Calculated properties

rev-vdW-DF2 predicts that the band of the O-H stretch of OH bonded to Hf (the highest in wavenumber of 3 such; one mode per cell) at the reacting site before the step Hf-O-H* + SiH3(NiPr2) → Hf-O-SiH3* + HNiPr2 (earlier: HfCl4 binds at O-H and loses Cl as HCl, then H2O replaces the grafted group's Cl with OH, releasing HCl (three times)) on α-cristobalite SiO2(101) with 4.9 single silanols per nm² (1.6 nm² cell) (remark: not checked against measurements) has an infrared intensity per cell for polarization perpendicular to the surface of 100 km/mol.